Computed values

Compound, System, Functional, Remark, Defect-induced initial-state Ga 2p core-level shift for one atom 3.5 Å from the defect center [eV], "Change in O 1s binding energy on introducing the defect (initial-state model, single-atom value, 3rd highest among 3 kinds of site 3.6 Å from the defect centre) [eV]", Initial-state O 1s core-level shift (CLS) in binding energy due to the defect for a single atom at 3.6 Å from its centre (2nd highest in value of 3 inequivalent sites there) [eV], "Defect-induced O 1s BE shift without final-state effects (one atom 3.6 Å from the defect center, maximum signed value of the 3 site types there) [eV]", Defect-induced initial-state O 1s core-level shift for one atom 3.8 Å from the defect center [eV], Defect-induced initial-state Hf 4f core-level shift for one atom 3.9 Å from the defect center [eV]
all-amorphous HfO₂-on-InGa₃Zn₂O₈ stack, "O vacancy with added 2 F (charge 0; 0.2 Å into the amorphous HfO2 from the interface; nearest its centre are F at 1.1 Å, F at 1.3 Å and Hf at 1.9 Å) in a stack", PBEsol on HSE06 geometries, atoms' shifts narrowly missed their lab check; one small model of the interface; includes a wider rearrangement of the stack; a lower structure may be missing, 0.05, -0.41, -0.03, 0.03, -0.13, 0.12